According to AM05, CsCa2BiO5 (Immm) (remark: doubtful) has a directional harmonic mean hole mass ⟨1/mh*⟩⁻¹ of 1.758 m₀.
At the DFT (LDA) level, CS₂ (P4₂/mnm) (P = 4 GPa) shows an average electron effective mass of 0.58 m₀.
At the DFT-HSE06 level, intermetallic Co₅Ni₃Ru₂ (Amm2) shows a magnetic moment of 1.43 μB/atom.
According to HSE06+D3, C14H18Au2Cl4N2 (C2/m) (+0.75% biaxial strain in the (001) plane) has a calculated electronic band gap of 2.73 eV.
According to DFT-r2SCAN, W3Ti2Si2C7 (R3m) (+2% uniaxial strain along [0001], other dimensions held) has a near-Fermi-level density of states (DOS, window half-width ≈ 0.4 eV) of 0.387 states/eV per atom, a strain energy Es of 5.639 meV/atom and a uniaxial normal stress (compression negative) of 7.218 GPa.
According to DFT-PBEsol, Cs₂LiNF₆ (Fm3̄m) (P = 9 GPa) has an average electron effective mass of 1.80 m₀.
At the DFT (LDA) level, HfNbCS (P3m1) (remark: doubtful: it includes the strain energy of another functional's geometry) shows an energy relative to the P6̄m2 ordering of 7.635 meV/atom.
At the AM05 level, intermetallic Cu₃ZnAl₂ (Imma) ((001)-plane biaxial strain: -3.6%) shows a near-Fermi-level density of states (DOS, window half-width ≈ 0.4 eV) of 0.186 states/eV per atom.
At the BLYP+U level, FrCrS₂ (francium chromium sulfide) (R3̄m) (parallel (FM) spin order) shows a maximum spin magnetic moment on a single atom of 3.394 μB.
According to DFT-PBEsol, intermetallic Pd₇Cu₂ (C2/m) has an atomic volume of 13.9 Å³ per atom.
At the evGW0@PBEsol level, LiBSe₂ (I4̄2d) shows a calculated smallest valence-to-conduction band gap at the same k-point of 3.101 eV and a median optical excitation energy of 7.124 eV.
According to DFT-r2SCAN, Co₂VGeSi₂ (P4/mmm) has an atomic volume of 11.8 Å³ per atom.